Q: What does r2SCAN meta-GGA give for NbTiSi$_{2}$ (Amm2)?
A: The volume is 15.0 Å³/atom.